First-principles data

1. SnFe₂U₂ [P4/mbm, tetragonal]: LDA (remark: doubtful: it includes the strain energy of another functional's geometry) formation energy -0.18 eV/atom
2. FeCaPN [P4/nmm, tetragonal]: PBEsol (remark: without LO-TO splitting) highest zone-center phonon frequency 956 cm-1
3. InCu₂Ca₅ [Fmmm, orthorhombic], Mg_In, on 1 of 4 sublattice sites: GAM density of states within about 0.4 eV of the Fermi level 0.725 states/eV per atom
4. ZnAu₂Pt [P4mm, tetragonal]: PBEsol elastic constant C33 198.7 GPa, elastic constant C44 50.29 GPa, Poisson's ratio (Hill average) 0.397
5. Zn₂Cl₃Br [Pmm2, orthorhombic], Se_Cl (site 3 of 3), on 1 of 12 sublattice sites: HLE17 (remark: doubtful) calculated widest gap near the Fermi level 2.318 eV
6. Al₄GaIn₃As₈ [Pm, monoclinic], V_As× (site 8 of 8), 32-atom simulation cell, with respect to the elemental phases: PBEsol formation energy 2.74 eV
7. NbTeI₃ [P2/c, monoclinic], free-standing 2D crystal, 2L: r²SCAN+D3(BJ) ionization energy 5.29 eV
8. Zr3N [R-3c], neutral Zr vacancy, 32-atom cell, N-rich: r²SCAN+rVV10 formation energy 2.45 eV
9. InZnZr₄C₂ (112̄0) [P6̄m2, hexagonal], film 5.0 angstroms in thickness: HSE06 calculated band gap 0.00 eV
10. pyrochlore lanthanum stannate, Cu_Sn, on 1 of 8 sublattice sites: PBE0 calculated widest gap near the Fermi level 2.308 eV, net spin moment of the cell 1 μB, largest spin moment on one atom 0.473 μB; vs lab value: undoped La2Sn2O7 (cubic, Fd-3m): optical gap 3.93 eV (hydrothermal powder, 13 nm crystallites, from absorption edge, UV-vis diffuse reflectance)
11. NaCl-type gallium telluride: r2SCAN lattice constant a 5.865 Å
12. Au₂CaBa (110) [P4/mmm, tetragonal], film 10.6 angstroms in thickness: SOGGA (remark: doubtful: it includes the strain energy of another functional's geometry) surface energy 0.62 J/m2
13. InScYN₃ [P4/nmm, tetragonal]: PBEsol bulk modulus 180 GPa
14. Cd₂BeSeTe₂ [I4̄m2, tetragonal]: rev-vdW-DF2 (remark: doubtful: it includes the strain energy of another functional's geometry) formation energy -0.40 eV/atom
15. PtRuCaSi₂ [I4̄m2, tetragonal], Ca_Pt×, 25-atom simulation cell: PBEsol density of states within about 0.4 eV of the Fermi level 0.479 states/eV per atom
16. ZnLi₂GeSe₄ [Pc, monoclinic], Br_Se (site 3 of 4), on 1 of 16 sublattice sites: HSE06 calculated widest gap near the Fermi level 1.175 eV, calculated gap between filled and empty levels 1.083 eV, net spin moment of the cell 1 μB, largest spin moment on one atom 0.243 μB; vs lab value: undoped ZnLi2GeSe4 (monoclinic, Pc): band gap 2.5 eV (approximate value)
17. rock-salt strontium oxide [Fm3̄m, cubic], Ce_Sr, on 1 of 16 sublattice sites: PBEsol+SOC (remark: doubtful: the moment doesn't fit the electron count, so bands are partly filled on this k-mesh) net spin moment of the cell 1.724 μB, largest spin moment on one atom 0.887 μB, largest orbital moment on one atom, in size 0.535 μB
18. InAu₂Ni (100) [I4/mmm, tetragonal], film 8.1 angstroms in thickness: BEEF-vdW (remark: doubtful: it includes the strain energy of another functional's geometry) surface energy 0.78 J/m2
19. CoK₂F₂Br₂ [C2/m, monoclinic], Cl_Br, doped with 12.5% chlorine: PBEsol (remark: doubtful) calculated widest gap near the Fermi level 0.445 eV
20. ZrGe₂O₆ [P3̄1m, trigonal]: PBEsol (remark: doubtful) mean electron effective mass 0.82 m_e
21. ZnZrY [Cmcm, orthorhombic]: HSE06 density of states within about 0.4 eV of the Fermi level 0.636 states/eV per atom
22. YAgAl4Ge2 [R-3m], Pb substituting for Ag, 1 in 4: r2SCAN lattice constant a 4.289 Å, lattice constant c 30.69 Å, mean distance from the doped site to its 8 nearest neighbours 2.811 Å, change in volume per atom 2.709 %
23. CuPt₄ [I4/m, tetragonal]: v2-sregTM density of states within about 0.4 eV of the Fermi level 1.087 states/eV per atom
24. VY₂O₅ [C2/c, monoclinic], Ta_Y (6-fold site), on 1 of 8 sublattice sites: r2SCAN calculated widest gap near the Fermi level 2.520 eV, calculated gap between filled and empty levels 0.311 eV
25. CoRuTa [P6₃/mmc, hexagonal]: MACE-MPA-0 (machine-learned potential) formation energy -0.31 eV/atom
26. cerium fluorosulfide (001) [P4/nmm, tetragonal], film 13.8 angstroms in thickness: r2SCAN surface energy 0.55 J/m2
27. Zn₂HgCdS₄ [I4̄, tetragonal]: r2SCAN transverse speed of sound in a polycrystal 2.147 km/s, elastic Debye temperature 254.9 K
28. TaRb₃Se₂Po₂ (110) [Fmm2, orthorhombic], film 21.2 angstroms in thickness: PBEsol surface energy 0.16 J/m2
29. CuNiPdLa₂ (010) [P2₁/m, monoclinic], film 14.5 angstroms in thickness: PBEsol surface energy 1.20 J/m2
30. InZr₆Hf [P6̄m2, hexagonal], Ta_Zr (site 1 of 2), doped with 16.7% tantalum: revTPSS density of states within about 0.4 eV of the Fermi level 1.038 states/eV per atom
31. CoFe₁₄Si [Cmmm, orthorhombic], Si_Fe× (site 3 of 6), 32-atom simulation cell, with respect to the elemental phases: r2SCAN formation energy -0.89 eV
32. strontium chromate (001) [I4₁/a, tetragonal], film 9.2 angstroms in thickness: MS1 electron affinity 4.34 eV